First-principles data

* gas-phase dissociation GaHMe2 → GaHMe + CH3: CCSD(T)//ωB97X-D3(BJ) (remark: not checked against measurements) energy required to break the bond at T = 0 K 3.26 eV
* TiO₂ in its anatase form, (001) film at +2% biaxial strain, space group I41/amd: r2SCAN+rVV10 (remark: not checked against measurements) total-energy difference (strained minus stress-free cell) 26.6 meV per formula unit, average in-plane stress σ_avg (> 0 for tension) 6.3 GPa
* gaseous CoMe(CO)3⁺, doublet, cation of: tricarbonyl(methyl)cobalt: ωB97X-D3(BJ) spin population per CO ligand (Hirshfeld) -0.01
* Hf₂Si₂O₅N₂ (amorphous), reaction Hf-O + H2O → Hf-OH + H-O of one molecule with one Hf-O bond, at one 2.11 Å bond picked as typical, with the attacked Hf bonded to 4 O and 2 N, and the leaving O to 1 Si and 2 Hf at angles of 97° and 100° to the bond: r2SCAN+rVV10 (remark: not checked against measurements; a learned potential made the glass; other bonds change too; the search is unsure in glasses with a metal) pre-reaction complex (PRC) formation energy from the free gas molecule and the empty glass host -0.66 eV
* isolated neutral V–Zn atom pair, lowest electronic state found, relative to the separate atoms: scalar-relativistic MP2 (remark: not checked against measurements) E_int at R = 1.2 Å 35.86 eV, E_int at R = 1.3 Å 23.89 eV, E_int at R = 1.5 Å 10.37 eV, E_int at R = 1.6 Å 6.924 eV, E_int at R = 1.8 Å 2.986 eV, E_int at R = 2 Å 1.156 eV
* anatase-phase TiO₂ in which hafnium replaces 1 of the titanium atoms in 8 formula units, (101) film at -2% biaxial strain, space group Cm, the ideal anatase cell's axes: r2SCAN+rVV10 (remark: this method missed its lab check; r2SCAN+rVV10 missed a lab check of how strain shifts anatase's soft mode) frequency of the a-polarised soft phonon 201 cm-1, b-axis soft-mode frequency 138 cm-1, frequency of the soft mode polarized along c 312 cm-1, Δε_soft/ε_ion along a 0.20, relative contribution of the soft mode to the lattice dielectric constant along b 0.13, soft-mode fraction of the ionic dielectric constant along c 0.31
* the reactant complex of the gas-phase protolysis ScBr3 + HI → ScBr2I + HBr, singlet: ωB97X-D3(BJ) Sc–Br distance (bond broken in the reaction) 2.42 Å, Mayer bond order of the reaction's scissile Sc–Br bond 1.08, H–I distance (bond broken in the reaction) 1.61 Å, Mayer bond order of the reaction's scissile H–I bond 0.96, r(Sc–I) for the bond made in the reaction 2.88 Å, Mayer bond order (MBO) of the Sc–I bond created during the reaction 0.47
* the reaction Ni(PF3)3* → Ni(PF3)2* + PF3* on Si-terminated NiSi2(111): optB88-vdW//rev-vdW-DF2 (remark: this method puts whole depositions too far uphill) reaction energy with each species adsorbed separately -0.01 eV